Formula  System  Method  Remark  Initial-state O 1s core-level binding energy shift relative to the O average in the defect-free film [eV]  Change in the atom's initial-state O 1s binding energy on introducing the defect [eV]
low-density amorphous InGaZnO4 (5.53 g/cm³)  O atom (bonded to 2 In, 1 Ga and 1 Zn; 3.03 Å from the defect) at an O vacancy holding one H (charge +1; as H on metal; the missing O was bonded to 1 In, 1 Ga and 1 Zn; nearest metals Ga at 1.7 Å, Zn at 2.0 Å, In at 2.3 Å, Ga at 2.8 Å and Ga at 3.3 Å)  r²SCAN  not checked against measurements; a learned potential made the glass; includes a lasting rearrangement of the glass; without the cell's charged background, about 0.2 eV higher per unit of positive charge; with the core hole its sign may differ  0.43  0.15